{"compound": "sphalerite-type GaN with Zn and Sn occupying 12.5% and 12.5% of the cation sublattice, respectively", "system": "stress-free, Ga36Zn6Sn6N48 SQS supercell, one configuration", "method": "HSE06 on r²SCAN+rVV10 geometries", "remark": "not checked against measurements", "highest filled level relative to the wurtzite phase's (aligned at the anions) [eV]": -0.23, "lowest empty level relative to the wurtzite phase's (aligned at the anions) [eV]": -0.03}
{"compound": "Si52N56H16 model of Si-rich a-SiN:H with 13% hydrogen content", "system": "reaction Si-N + HCl → Si-Cl + H-N of one molecule with one Si-N bond, at one 1.78 Å bond selected for its low-energy transition state, attacked Si coordinated to 3 N and 1 Si, leaving N to 3 Si at 103° and 113° to that bond", "method": "r²SCAN on r²SCAN+rVV10 geometries", "remark": "not checked against measurements; the glass is a bond-switching model", "energy of the molecule beside the bond before it reacts (relative to the free gas and the empty glass) [eV]": -0.09}
{"compound": "amorphous In-Ga-Zn oxide (In:Ga:Zn = 5:1:6)", "system": "H atom (neighbours Zn at 1.66 Å (which has 3 O), In at 1.86 Å (5 O), Zn at 2.08 Å (3 O); nearest O at 2.43 and 2.50 Å) at an O vacancy holding two H (charge 0; as two H on metals; the missing O was bonded to 4 Zn; nearest metals Zn at 1.9 Å, Zn at 1.9 Å, Zn at 1.9 Å, Zn at 2.2 Å and Ga at 3.5 Å)", "method": "LAK on r²SCAN geometries", "remark": "such values missed their lab check, which had only other elements; a learned potential made the glass", "quadrupole coupling C_Q of ²H [MHz]": 0.075, "field-gradient asymmetry η": 0.25}
{"compound": "HfF4(100) surface", "system": "top Hf atom (originally bonded to 6 F) carrying 2 CH3CN, lateral cell area of 1.52 nm²", "method": "r²SCAN+rVV10", "remark": "a state may be metastable", "Bader charge of the Hf atom [e]": 2.92, "total Bader charge of the ligands [e]": 0.19, "outward displacement of the Hf atom [Å]": 0.12, "length of the Hf atom's shortest bond to the surface [Å]": 2.08, "number of the Hf atom's remaining bonds to the surface": 5}
{"compound": "bare CoSi2(111), ending in a Si-Co-Si trilayer", "system": "ordered monolayer of the amine C4H11N (R-NH2 → RNH2*, R = butyl), surface density 4.1 molecules per nm², 2 in each cell", "method": "BEEF-vdW on rev-vdW-DF2 geometries", "remark": "not checked against measurements", "work function of the uncoated surface [eV]": 5.37}
{"compound": "Si0.5Ge0.5(100)-p(2×2) (clean, asymmetric-dimer model)", "system": "surface Si atom (bonded to 2 Si and Ge, and to O of the adsorbate; 0.7 Å below the adsorbate-free surface's top heavy atom) beside intact adsorbed H2O, θ = 0.82 nm⁻²", "method": "HSE06 ΔSCF on r²SCAN+rVV10 geometries", "remark": "one random arrangement of the alloy", "core-level Si 2p3/2 binding energy (from the vacuum level of the adsorbate-free surface, calibrated to one measured line) [eV]": 105.13, "core-level Si 2p3/2 binding-energy shift (relative to the substrate's own line) [eV]": 0.91}
{"compound": "substitutional Si on Ru sites at the RuAl(110)/O-terminated α-quartz SiO2(0001) coincidence interface", "system": "Γ = 1/1.26 atoms/nm², 10:6 interface supercell, twisted by 0°, SiO2 lattice strained 1.1% and -1%", "method": "PBEsol", "remark": "not checked against measurements; an idealized interface, with no sites tried inside the SiO2; the partner has distorted; the interface was relaxed in a higher electronic state", "segregation energy from a substitutional site in bulk RuAl (negative if bound) (most stable site) [eV]": -2.82}
{"compound": "antipolar orthorhombic ZrO2 (space group Pbca) in which scandium substitutes for 6.25% of the cations and hydrogen for 3.12% of the anions", "system": "stress-free, Zr30Sc2O62H2 SQS supercell, one configuration", "method": "HSE06 on r²SCAN+rVV10 geometries", "remark": "not checked against measurements", "highest filled level relative to the polar Pca21 phase's (aligned at the anions) [eV]": -0.08, "lowest empty level relative to the polar Pca21 phase's (aligned at the anions) [eV]": -0.17}
{"compound": "O-substituted GaP (F-43m, P-site dopant fraction 6.25%, dopant concentration 1.5×10²¹ cm⁻³)", "system": "periodically doped with neutral impurities, r2SCAN cell parameters from before doping, excluding SOC", "method": "HSE06 on r²SCAN geometries", "remark": "not checked against measurements; one dopant per cell can't show mixed charge states", "number of free carriers per dopant in the host's bands": 0.00}
{"compound": "cluster of 4 Nb atoms on Rh(111)", "system": "lowest-lying isomer found, unreacted with the support", "method": "r²SCAN+rVV10", "remark": "this method missed its lab check; the slab's magnetism may be an artefact", "binding energy per atom against isolated adatoms (positive if bound) [eV]": -0.30, "energy to detach one atom as an isolated adatom [eV]": -0.44, "energy per atom relative to the bulk metal [eV]": 0.23, "binding energy per atom against free atoms (positive if bound) [eV]": 6.53, "energy to split into adsorbed clusters of 2 and 2 atoms [eV]": -0.39}
{"compound": "cyclo[CH2CH2CH2CH2CH2] on the Si/Ti-terminated C54 TiSi2(131) surface (a < b < c setting)", "method": "rev-vdW-DF2", "zero-point energy change on adsorption [eV]": 0, "net Bader charge on the adsorbate [e]": -0.06, "work function change on adsorption (one adsorbate per 1.11 nm²) [eV]": -0.62, "highest harmonic wavenumber of the adsorbate [cm-1]": 3005}
{"compound": "amorphous SrTiO3", "system": "reaction Sr-O + H2 → Sr-H + H-O of one molecule with one Sr-O bond, at one 2.36 Å bond picked as typical, with the attacked Sr bonded to 8 O, and the leaving O to 1 Ti and 3 Sr at angles of 102°, 110° and 118° to the bond", "method": "r²SCAN on r²SCAN+rVV10 geometries", "remark": "not checked against measurements; a learned potential made the glass; the search is unsure in glasses with a metal", "energy of the molecule beside the bond before it reacts (relative to the free gas and the empty glass) [eV]": 0.19}
{"compound": "an extra Nb atom in amorphous W39Si23N38", "system": "relaxed from the largest voids, mean over sites", "method": "r2SCAN", "remark": "this method missed its lab check; a learned potential made the glass; the glass settled further at some sites; other atoms move most in some hops; an estimate, as the glass settled further at some sites; single hops understate the barrier to diffusion", "solution energy at the easiest hop's saddle (against bulk Nb) [eV]": 0.87}
{"compound": "H on O's site in a stack of monoclinic HfO2(010) between TiN(001) electrodes with 7.5 more O per nm²", "system": "10.0 Å from the electrode's outer plane at interface 1, in the monoclinic HfO2, at a site bonded to 3 Hf, 9.4×10¹³ per cm²", "method": "HSE06", "remark": "one site in one model; not checked against measurements", "formation energy at the electrode's Fermi level (against H2 molecules and O2 molecules) [eV]": 4.57}
{"compound": "amorphous In-Ga-Zn-O (In:Ga:Zn = 3:2:1)", "system": "In atom (bonded to 5 O; to 6 O without the defect; 2.86 Å from the defect) at interstitial H (charge -1; as a hydroxyl; nearest metals Zn at 2.4 Å, Ga at 2.4 Å, Ga at 2.5 Å, Ga at 2.7 Å and In at 2.9 Å)", "method": "LAK on r²SCAN geometries", "remark": "such values missed their lab check, which had only other elements; a learned potential made the glass; metals trap two of the electrons, and in HSE06 such forms are almost never as stable as charge +1; includes a lasting rearrangement of the glass", "quadrupole coupling C_Q of ¹¹⁵In [MHz]": -300}
{"compound": "α-quartz SiO2", "space_group": "P3221", "system": "S on O's site next to interstitial H, net spin 1 μB at charge 0 and 0 μB at charge -1, in a metastable form at charge 0", "method": "HSE06", "remark": "one charge is never the lowest (negative U); such energies were too low in their lab check", "vertical emission energy if radiative (electron capture at charge 0) [eV]": 2.44, "vertical photoionization energy (electron release from charge -1) [eV]": 5.17, "vertical emission energy if radiative (hole capture at charge -1) [eV]": 2.65, "vertical photoionization energy (hole release from charge 0) [eV]": 5.38}